First-principles data

[HSE06] CuAlSnS4 in I-4: theoretical minimum vertical gap between the valence and conduction bands = 2.32 eV
[HSE06] PrAlO3 in R-3c (remark: 4f levels left out): theoretical minimum vertical gap between the valence and conduction bands = 5.63 eV